When the gas-phase metathesis (C5H5)Ru(CO)₂(C₂H₅) + SiH(CH3)3 → (C5H5)Ru(CO)₂H + Si(CH2CH3)(CH3)3 is calculated with ωB97X-D3(BJ), the Ru-H distance (new bond in the first product) is 1.58 Å, the Ru-H Mayer bond order (new bond in the first product) is 0.82, the Hirshfeld charge on the Ru in the first product is 0.26 e, the Si-C distance (new bond in the second product) is 1.88 Å, the Si-C Mayer bond order (new bond in the second product) is 1.07 and the Hirshfeld charge on the Si in the second product is 0.38 e.